Calculations on Sr2Al3GaSe8 (Pm, No. 6) with DFT (PBEsol) yield a cell volume per atom of 26.1 A^3/atom.